D019 Ti$_3$Ga, Al-on-Ga substitution, 1 out of 6
functional: r²SCAN
substitution energy E$_{sub}$: 0.21 eV

rutile-type iridium(IV) oxide, F-on-O substitution, 1 out of 16
functional: PBE
remark: doubtful: it includes the strain energy of another functional's geometry
substitution energy E$_{sub}$: 0.38 eV